Calculated properties

compound & symmetry & system & functional & remark & result \\
\hline
gas-phase ion-pair formation e⁻ + Ti(vinyl)(NMe2)3 → Ti(vinyl)(NMe2)2⁺ + NMe2⁻ + e⁻ & - & - & PBE0-D3(BJ)//ωB97X-D3(BJ) & not checked against measurements & 0 K thermochemical limit for the reaction 8.64 eV \\
180° domain wall on (110) in polar orthorhombic (Pca21) Zr$_{0.75}$Hf$_{0.25}$O$_{2}$ & - & with the tetragonal pattern kept and the polar layers shifted by half a cell, cations ordered with one Hf in each 12-atom cell & r2SCAN & not checked against measurements; the cell's two walls differ & DW energy 335.1 mJ/m²; barrier for rigid one-step wall motion, O staying in its cation tetrahedron 18.9 mJ/m² \\
Sn single atom + 2 V_Se2 (adjacent columns) in free-standing 1H-WSe$_{2}$ monolayer & - & - & r2SCAN+rVV10 & this method missed its lab check & binding energy at the most stable site, relative to the free atom (positive = bound) 3.68 eV; saddle-point energy for passing through, measured from the free-atom limit -2.07 eV; E$_{f}$ at the lowest-energy site (μ_Sn = bulk Sn) -0.29 eV; ΔE$_{TS}$ for passing through the sheet (ref. bulk Sn) 1.32 eV; energy of the lowest-energy site referenced to the adatom on the pristine sheet -2.70 eV; transition-state energy of through-layer migration, adatom on the pristine layer as reference -1.09 eV \\
amorphous In-Ga mixed oxide with a molar In-to-Ga ratio of 1:1 & - & O atom (bonded to 3 In and 1 Ga; 3.33 Å from the defect) at an O vacancy holding two H (charge +2; as one H on metal and a hydroxyl; the missing O was bonded to 3 Ga; nearest metals Ga at 1.9 Å, Ga at 2.0 Å, Ga at 2.4 Å, In at 3.3 Å and Ga at 3.3 Å) & r2SCAN & such values missed their lab check; a learned potential made the glass & C_Q (e²qQ/h) of ¹⁷O -2.47 MHz; quadrupolar asymmetry 0.39 \\
first intermediate in the aqueous cleavage of the Si-Si bond of Si(OH)3-Si(GeH3)3 (a cluster model of SiGe) by OH⁻ & - & 3 further explicit waters, etchant at 1 mol/L, associative path; at this point: adduct & ωB97M-V/SMD//B3LYP-D4 & - & Wiberg bond order between the central Si and the leaving Si 0.79; intrinsic atomic orbital (IAO) charge on the Si center 1.59 e; intrinsic atomic orbital (IAO) charge of the departing silicon -0.16 e \\
gaseous SiMe(NH2)2 & - & name: diamido(methyl)silicon & G0W0@ωB97X-D3(BJ)//ωB97X-D3(BJ) & not checked against measurements & ionization energy of occupied level 7, counted from the highest, degenerate levels grouped 12.2 eV; ionization energy of occupied level 8, counted from the highest, degenerate levels grouped 13.7 eV; ionization energy of occupied level 9, counted from the highest, degenerate levels grouped 14.1 eV; ionization energy of occupied level 10, counted from the highest, degenerate levels grouped 14.5 eV; ionization energy of occupied level 11, counted from the highest, degenerate levels grouped 16.6 eV; ionization energy of occupied level 12, counted from the highest, degenerate levels grouped 16.8 eV \\
Si2CN4 & Aea2 & Fe on C's site & DD-RSH-CAM & this method missed its lab check on levels & photoluminescence linewidth at 300 K for recombination of a conduction-band electron with the defect in charge state 0 0.69 eV \\
initially clean MgO(100) in which O is replaced by 2 F, 8.5 per square nanometre & - & recoil ejection of MgF4 from the surface, kick along the outward normal to the group MgF4 as a whole with ligands that it shared with its neighbours, which has 1 Mg-O and 6 F-Mg bonds to the surface and whose Mg is outermost, 1.41 nm² cell at 0 K, one trajectory after a recoil of 11.25 eV, the departing fragment being the kicked atoms with any ligands that hung on them, less any that have broken away & r2SCAN molecular dynamics & - & drag-back force on the escaping fragment at 12.87 fs 6.16 eV/Å; drag-back force on the escaping fragment at 25.16 fs 5.35 eV/Å; drag-back force on the escaping fragment at 42.96 fs 4.53 eV/Å; drag-back force on the escaping fragment at 65.77 fs 2.98 eV/Å; drag-back force on the escaping fragment at 95.77 fs 2.41 eV/Å; drag-back force on the escaping fragment at 146.77 fs -0.25 eV/Å \\
hydroxylated monoclinic ZrO2(-111), with 4.5 bridging OH per nm² & - & Br atom (in Br3Zr; bonded to Zr) of the adsorbed product of the step O-H* + ZrBr4 → O-ZrBr3* + HBr, coverage 0.75 per nm² & r2SCAN on r2SCAN+rVV10 geometries & the product may have lower forms & atoms-in-molecules (AIM) charge on Br in the ground state -0.64 e; Bader charge of Br with the core hole (hole charge included) 0.09 e; core-hole-induced increase in the adsorbate's Bader electron count (overestimates CT) 0.22 \\
Cu(100) (clean surface) & - & I atom (bonded to 4 Cu of the surface; one of 2 alike) of reacted SiH2I2 (split into SiH2 (on Cu) and 2 × I (on Cu)), surface coverage 0.99 nm⁻² & RPBE ΔSCF on r2SCAN+rVV10 geometries & its lab check passed, but had no case like this; other products may be lower & I 3d5/2 binding energy (referenced to the Fermi level, calibrated to one measured line) 619.67 eV \\
Bi adatom at a close-packed Ag(100) step & - & - & PBEsol & the same calculation in r2SCAN+rVV10 missed its lab check on barriers & hopping activation energy on the upper side of the step, on the terrace 0.700 eV; hop barrier for an adatom attached at the step's foot, moving along the step 0.329 eV; interlayer hopping barrier E$_{a}$, upper step edge → lower terrace 1.138 eV; excess energy of the hop-down transition state over the terrace-hop transition state 0.408 eV; interlayer diffusion barrier by the exchange (push-out) mechanism, from the upper step edge 0.544 eV; additional step-edge barrier for exchange descent, taken as descent saddle energy minus terrace saddle energy -0.186 eV \\
amorphous Ga-Zn mixed oxide with a molar Ga-to-Zn ratio of 1:1 & - & Zn atom (neighbours O at 1.95, 1.99, 2.00 and 2.24 Å; nearest metal Zn at 2.76 Å; 3.96 Å from the defect) at an O vacancy (charge +2; the missing O was bonded to 2 Ga and 2 Zn; nearest metals Ga at 1.9 Å, Zn at 2.2 Å, Zn at 2.3 Å, Ga at 3.3 Å and Zn at 3.6 Å) & HSE06 ΔSCF on r2SCAN geometries & not checked against measurements; a learned potential made the glass; includes a lasting rearrangement of the glass; without the cell's charged background, about 0.2 eV higher per unit of positive charge & Zn 2p binding energy relative to the average for zinc in the defect-free film 0.87 eV \\
ordinary bond between two C atoms close to where SiO$_{2}$ meets the polar faces of 4H-SiC (interface model 4) & - & 1.1 Å into the 4H-SiC from interface 1, the Si face, (0001), of 4H-SiC against SiO2, total charge 0, reaction: C-C + H2S → C-SH + H-C & HISS & one path at one site in one model; an end point may not be fully relaxed; not checked against measurements & relative energy of the initial state (zero: separated neutral site and H$_{2}$S gas molecule) 1.55 eV \\
splitting of Co(CH$_{2}$CHCH$_{2}$)(CO)$_{3}$* into Co(CH$_{2}$CHCH$_{2}$)(CO)$_{2}$* and CO* on the silicon-terminated (111) face of CoSi$_{2}$ already carrying 8.1 adsorbed hydrogen atoms per square nanometer & - & 1.49 nm² of surface per periodic cell & r2SCAN+rVV10//rev-vdW-DF2 & the same calculation in rev-vdW-DF2 missed its lab check on clean surfaces' barriers; the layer has a lower arrangement that the search missed; any barrier to entering the layer is left out & transition-state energy referenced to the vapour-phase reactant -0.95 eV \\
a-InGaZnO (In:Ga:Zn = 2:1:3) & - & In atom (with a share of the trapped electrons; neighbours O at 2.16, 2.18, 2.23 and 2.39 Å; nearest metal Zn at 2.67 Å; 2.56 Å from the defect) at an O vacancy holding one H (charge -1; as H on metal; the missing O was bonded to 3 In; nearest metals In at 2.1 Å, In at 2.6 Å, In at 2.6 Å, Ga at 2.6 Å and Ga at 3.1 Å) & r2SCAN & a learned potential made the glass; the structure isn't a minimum in HSE06; it may ionize in a larger cell; metals trap two of the electrons, and in HSE06 such forms are almost never as stable as charge +1 & Δn$_{s}$ in the atomic sphere relative to the same atom without the defect 0.15 \\
IrCl(CO)$_{3}$* → IrCl(CO)$_{2}$* + CO* step on a mixed Al/Ir-terminated IrAl(110) slab carrying 2.0 co-adsorbed CH$_{3}$CH(CH$_{2}$)CH$_{3}$ per nm² & - & 1.02 nm² of surface per periodic cell & harmonic transition-state theory on rev-vdW-DF2 & this method missed its lab check on clean surfaces' barriers; a bond is so stretched that an adsorbate may be little more than its pieces; an adsorbed state may be short-lived; it may split as it lands; may be too fast, as any rise to the separated fragments isn't counted; further bonds break past the saddle & log10(k$_{f}$/s⁻¹) at 200 °C 8.8; log10(k$_{f}$/s⁻¹) at 300 °C 9.6; log10(k$_{f}$/s⁻¹) at 400 °C 10.1 \\